Within r2SCAN+U, with independent particles, Cu₃GdBa₂O₆ in P4/mmm, #123 (gap: own, wavelength: 428, period: 117, width: 35, height: 176) is found to have a n_film(428 nm) of 2.29 and an imaginary part of the film's refractive index at 428 nm of 0.33.